First-principles data

| formula | case | method | remark | result |
|---|---|---|---|---|
| amorphous In-Ga-Zn oxide (In:Ga:Zn = 1:3:6) | Zn atom (bonded to 4 O at 1.93 to 2.02 Å) (the higher in coupling of 2 such), defect-free, quenched sample 5 | HSE06 on r²SCAN geometries | such values missed their lab check; a learned potential made the glass | nuclear quadrupole coupling constant C_Q of ⁶⁷Zn 26.8 MHz |
| amorphous In-Ga-Zn-O (In:Ga:Zn = 1:4:1) | Zn atom (bonded to 5 O; 3.78 Å from the defect) at interstitial H (charge -1; as a hydroxyl; nearest metals Ga at 2.5 Å, In at 2.7 Å, In at 2.8 Å, In at 3.2 Å and Ga at 3.2 Å) | HSE06 on r²SCAN geometries | such values missed their lab check; a learned potential made the glass; metals trap two of the electrons, and in HSE06 such forms are almost never as stable as charge +1 | nuclear quadrupole coupling constant C_Q of ⁶⁷Zn -30.0 MHz |
| amorphous indium-zinc oxide (5:1 In:Zn) | Zn atom (bonded to 4 O; 3.86 Å from the defect) at interstitial H (charge +1; as a hydroxyl; nearest metals Zn at 2.4 Å, In at 2.6 Å, In at 2.7 Å, In at 2.8 Å and Zn at 2.8 Å) | HSE06 on r²SCAN geometries | such values missed their lab check; a learned potential made the glass | nuclear quadrupole coupling constant C_Q of ⁶⁷Zn 24.7 MHz |
| amorphous In-Zn oxide (In:Zn = 2:1) | Zn atom (bonded to 4 O; 2.32 Å from the defect) at interstitial H (charge -1; as H on metal; nearest metals Zn at 2.0 Å, In at 2.0 Å, Zn at 2.0 Å, Zn at 2.3 Å and Zn at 3.1 Å) | HSE06 on r²SCAN geometries | such values missed their lab check; a learned potential made the glass; it may ionize in a larger cell; usually not the lowest form at this charge | nuclear quadrupole coupling constant C_Q of ⁶⁷Zn 34.3 MHz |
| amorphous indium-zinc oxide (1:3 In:Zn) | Zn atom (bonded to 4 O; to 5 O without the defect; 1.95 Å from the defect) at an O vacancy (charge +2; the missing O was bonded to 4 Zn; nearest metals Zn at 1.8 Å, Zn at 1.9 Å, Zn at 2.0 Å, Zn at 2.1 Å and Zn at 3.0 Å) | r2SCAN meta-GGA | such values missed their lab check; a learned potential made the glass | nuclear quadrupole coupling constant C_Q of ⁶⁷Zn -17.6 MHz; quadrupolar asymmetry parameter η$_Q$ 0.68 |
| amorphous gallium-zinc oxide (1:2 Ga:Zn) | Zn atom (bonded to 5 O; to 4 O without the defect; 3.59 Å from the defect) at interstitial H (charge -1; as H on metal; nearest metals Ga at 1.6 Å, Zn at 1.7 Å, Zn at 2.8 Å, Ga at 3.1 Å and Zn at 3.4 Å) | HSE06 on r²SCAN geometries | such values missed their lab check; a learned potential made the glass; usually not the lowest form at this charge; includes a lasting rearrangement of the glass; the sign means little, as η is near 1 | nuclear quadrupole coupling constant C_Q of ⁶⁷Zn -22.0 MHz |
| amorphous gallium-zinc oxide (1:5 Ga:Zn) | Zn atom (bonded to 4 O; 3.53 Å from the defect) at interstitial H (charge +1; as a hydroxyl; nearest metals Zn at 2.4 Å, Zn at 2.4 Å, Zn at 2.5 Å, Zn at 2.5 Å and Zn at 2.7 Å) | LAK on r²SCAN geometries | such values missed their lab check; a learned potential made the glass | nuclear quadrupole coupling constant C_Q of ⁶⁷Zn 32.7 MHz |
| amorphous In-Ga-Zn-O (In:Ga:Zn = 4:2:3) | Zn atom (neighbours O at 1.93, 2.03, 2.31 and 2.31 Å; H at 1.61 Å; nearest metal In at 3.16 Å; 1.61 Å from the defect) at an O vacancy with one H 3.5 Å away (charge -1; as H on metal; the missing O was bonded to 3 In and 1 Zn; the metals nearest to the vacant site are In at 1.9 Å, In at 2.2 Å, In at 2.2 Å, In at 2.4 Å and Zn at 2.9 Å) | r2SCAN meta-GGA | such values missed their lab check; a learned potential made the glass; it may ionize in a larger cell; metals trap two of the electrons, and in HSE06 such forms are almost never as stable as charge +1 | nuclear quadrupole coupling constant C_Q of ⁶⁷Zn 25.6 MHz; quadrupolar asymmetry parameter η$_Q$ 0.23 |
| amorphous In-Ga-Zn-O (In:Ga:Zn = 2:1:3) | Zn atom (bonded to 4 O; 2.43 Å from the defect) at interstitial H (charge +1; as a hydroxyl; nearest metals Zn at 2.4 Å, In at 2.5 Å, Zn at 2.7 Å, In at 2.7 Å and Ga at 3.0 Å) | LAK on r²SCAN geometries | such values missed their lab check; a learned potential made the glass; includes a lasting rearrangement of the glass | nuclear quadrupole coupling constant C_Q of ⁶⁷Zn 23.6 MHz |
| amorphous indium-zinc oxide (1:2 In:Zn) | Zn atom (bonded to 4 O at 1.97 to 2.00 Å), defect-free quenched configuration #5 | r2SCAN meta-GGA | such values missed their lab check; a learned potential made the glass | nuclear quadrupole coupling constant C_Q of ⁶⁷Zn 16.7 MHz; quadrupolar asymmetry parameter η$_Q$ 0.84 |
| amorphous gallium-zinc oxide (2:1 Ga:Zn) | Zn atom (bonded to 4 O at 1.90 to 1.97 Å), defect-free quenched configuration #8 | r2SCAN meta-GGA | such values missed their lab check; a learned potential made the glass | nuclear quadrupole coupling constant C_Q of ⁶⁷Zn 19.0 MHz; quadrupolar asymmetry parameter η$_Q$ 0.18 |
| amorphous In-Ga-Zn oxide (In:Ga:Zn = 3:1:1) | Zn atom (bonded to 4 O; 3.79 Å from the defect) at an O vacancy with one H 2.2 Å away (charge -1; as H on metal; the missing O was bonded to 2 In and 1 Zn; the metals nearest to the vacant site are In at 1.6 Å, Zn at 1.7 Å, In at 2.4 Å, Ga at 3.3 Å and In at 3.5 Å) | r2SCAN meta-GGA | such values missed their lab check; a learned potential made the glass; it may ionize in a larger cell; metals trap two of the electrons, and in HSE06 such forms are almost never as stable as charge +1 | nuclear quadrupole coupling constant C_Q of ⁶⁷Zn 19.9 MHz; quadrupolar asymmetry parameter η$_Q$ 0.73 |
| amorphous indium-zinc oxide (1:1 In:Zn) | Zn atom (bonded to 4 O; 3.48 Å from the defect) at an O vacancy (charge 0; the missing O was bonded to 1 In and 2 Zn; nearest metals Zn at 1.4 Å, Zn at 1.7 Å, In at 1.9 Å, Zn at 3.4 Å and Zn at 3.5 Å) | r2SCAN meta-GGA | such values missed their lab check; a learned potential made the glass | nuclear quadrupole coupling constant C_Q of ⁶⁷Zn 21.2 MHz; quadrupolar asymmetry parameter η$_Q$ 0.04 |
| amorphous In-Ga-Zn oxide (In:Ga:Zn = 1:2:1) | Zn atom (bonded to 4 O at 1.89 to 2.44 Å), defect-free, quenched sample 6 | r2SCAN meta-GGA | such values missed their lab check; a learned potential made the glass | nuclear quadrupole coupling constant C_Q of ⁶⁷Zn 40.2 MHz; quadrupolar asymmetry parameter η$_Q$ 0.23 |
| amorphous In-Ga-Zn-O (In:Ga:Zn = 1:3:2) | Zn atom (bonded to 4 O at 1.92 to 2.06 Å), defect-free quenched configuration #8 | r2SCAN meta-GGA | such values missed their lab check; a learned potential made the glass | nuclear quadrupole coupling constant C_Q of ⁶⁷Zn -18.1 MHz; quadrupolar asymmetry parameter η$_Q$ 0.76 |
| amorphous In-Ga-Zn-O (In:Ga:Zn = 5:1:6) | Zn atom (bonded to 4 O at 1.92 to 2.03 Å), defect-free quenched configuration #5 | HSE06 on r²SCAN geometries | such values missed their lab check; a learned potential made the glass | nuclear quadrupole coupling constant C_Q of ⁶⁷Zn 18.5 MHz |
| amorphous In-Ga-Zn oxide (In:Ga:Zn = 2:1:1) | Zn atom (neighbours O at 1.88, 2.05, 2.07 and 2.41 Å; H at 1.80 Å; nearest metal In at 2.83 Å; 1.8 Å from the defect) at an O vacancy holding one H (charge -1; as H on metal; the missing O was bonded to 1 Ga and 2 Zn; nearest metals Zn at 1.6 Å, Ga at 1.6 Å, Zn at 2.6 Å, Zn at 2.7 Å and Zn at 3.4 Å) | HSE06 on r²SCAN geometries | such values missed their lab check; a learned potential made the glass; it may ionize in a larger cell; metals trap two of the electrons, and in HSE06 such forms are almost never as stable as charge +1 | nuclear quadrupole coupling constant C_Q of ⁶⁷Zn 32.5 MHz; quadrupolar asymmetry parameter η$_Q$ 0.46 |
| amorphous indium-zinc oxide (1:5 In:Zn) | Zn atom (with a share of the trapped electrons; neighbours O at 2.00, 2.08 and 2.18 Å; nearest metal Zn at 2.53 Å; 1.83 Å from the defect) at an O vacancy holding one H (charge -1; as H on metal; the missing O was bonded to 4 Zn; nearest metals Zn at 1.7 Å, Zn at 1.8 Å, Zn at 1.9 Å, Zn at 2.1 Å and Zn at 3.2 Å) | HSE06 on r²SCAN geometries | such values missed their lab check; a learned potential made the glass; it may ionize in a larger cell; metals trap two of the electrons, and in HSE06 such forms are almost never as stable as charge +1; the sign means little, as η is near 1 | nuclear quadrupole coupling constant C_Q of ⁶⁷Zn -16.0 MHz; quadrupolar asymmetry parameter η$_Q$ 0.90 |
| amorphous In-Ga-Zn-O (In:Ga:Zn = 5:1:3) | Zn atom (bonded to 4 O; 3.65 Å from the defect) at an O vacancy (charge +2; the missing O was bonded to 1 In, 1 Ga and 1 Zn; nearest metals Ga at 1.8 Å, Zn at 2.1 Å, In at 2.4 Å, Zn at 3.3 Å and In at 3.4 Å) | LAK on r²SCAN geometries | such values missed their lab check; a learned potential made the glass | nuclear quadrupole coupling constant C_Q of ⁶⁷Zn -29.9 MHz |
| amorphous In-Ga-Zn-O (In:Ga:Zn = 4:1:1) | Zn atom (bonded to 4 O at 1.90 to 2.05 Å), defect-free quenched configuration #6 | HSE06 on r²SCAN geometries | such values missed their lab check; a learned potential made the glass | nuclear quadrupole coupling constant C_Q of ⁶⁷Zn -15.4 MHz |
| amorphous In-Ga-Zn-O (In:Ga:Zn = 2:1:2) | Zn atom (bonded to 4 O; 3.53 Å from the defect) at an O vacancy holding one H (charge -1; as H on metal; the missing O was bonded to 1 In, 1 Ga and 1 Zn; nearest metals Ga at 1.5 Å, Zn at 1.9 Å, In at 2.0 Å, Zn at 3.4 Å and Zn at 3.7 Å) | r2SCAN meta-GGA | such values missed their lab check; a learned potential made the glass; it may ionize in a larger cell; metals trap two of the electrons, and in HSE06 such forms are almost never as stable as charge +1 | nuclear quadrupole coupling constant C_Q of ⁶⁷Zn 21.1 MHz; quadrupolar asymmetry parameter η$_Q$ 0.12 |
| amorphous gallium-zinc oxide (1:1 Ga:Zn) | Zn atom (bonded to 4 O; to 5 O without the defect; 2.26 Å from the defect) at an O vacancy (charge 0; the missing O was bonded to 2 Ga and 1 Zn; nearest metals Ga at 1.5 Å, Ga at 1.6 Å, Zn at 2.3 Å, Zn at 3.3 Å and Ga at 3.6 Å) | LAK on r²SCAN geometries | such values missed their lab check; a learned potential made the glass | nuclear quadrupole coupling constant C_Q of ⁶⁷Zn 22.6 MHz |
| amorphous In-Ga-Zn-O (In:Ga:Zn = 1:1:4) | Zn atom (bonded to 4 O; 3.98 Å from the defect) at an O vacancy (charge 0; the missing O was bonded to 4 Zn; nearest metals Zn at 1.6 Å, Zn at 1.9 Å, Zn at 1.9 Å, Zn at 3.0 Å and In at 3.6 Å) | r2SCAN meta-GGA | such values missed their lab check; a learned potential made the glass | nuclear quadrupole coupling constant C_Q of ⁶⁷Zn 22.1 MHz; quadrupolar asymmetry parameter η$_Q$ 0.58 |
| amorphous In-Ga-Zn-O (In:Ga:Zn = 3:2:1) | Zn atom (bonded to 5 O; 3.83 Å from the defect) at an O vacancy (charge +2; the missing O was bonded to 1 In, 2 Ga and 1 Zn; nearest metals Zn at 2.4 Å, Ga at 2.5 Å, In at 2.8 Å, Ga at 2.9 Å and Ga at 3.5 Å) | r2SCAN meta-GGA | such values missed their lab check; a learned potential made the glass | nuclear quadrupole coupling constant C_Q of ⁶⁷Zn 12.5 MHz; quadrupolar asymmetry parameter η$_Q$ 0.56 |
| amorphous In-Ga-Zn-O (In:Ga:Zn = 1:1:2) | Zn atom (bonded to 4 O at 1.86 to 2.01 Å), defect-free quenched configuration #8 | HSE06 on r²SCAN geometries | such values missed their lab check; a learned potential made the glass | nuclear quadrupole coupling constant C_Q of ⁶⁷Zn -18.4 MHz |
| amorphous In-Ga-Zn-O (In:Ga:Zn = 10:1:1) | Zn atom (bonded to 4 O; 2.88 Å from the defect) at interstitial H (charge -1; as H on metal; nearest metals In at 1.8 Å, In at 2.8 Å, Zn at 2.9 Å, Ga at 3.2 Å and In at 3.2 Å) | HSE06 on r²SCAN geometries | such values missed their lab check; a learned potential made the glass; usually not the lowest form at this charge; includes a lasting rearrangement of the glass | nuclear quadrupole coupling constant C_Q of ⁶⁷Zn -28.3 MHz |